Calculated properties

- 2-ML-thick Ag film grown pseudomorphically on W(110): r2SCAN+rVV10 (remark: the added element's arrangement is assumed) εd (surface-layer Ag, EF = 0) -4.45 eV